Computed values

RPBE//rev-vdW-DF2 predicts that the reaction Ir(C2H4)2(Cp)* + O* → Ir(cyclo[CCHCHCHCH])(C2H4)2* + OH* on Ir(111) precovered with 5.0 O per nm² (periodic surface cell of 1.61 square nanometres) (remark: a lower path, on which other bonds change too, may exist; the clean surface was searched harder than the layer; the clean surface's cell may differ in width) has a transition-state destabilization relative to the clean surface, both energies referenced to the gas (positive = less stable) of 0.49 eV.